FeO5PPb [C2/m]; PBE+U; atomic volume 13 Å^3/atom
LuAg intermetallic [Pm-3m]; vdW-DF-cx; atomic volume 22 Å^3/atom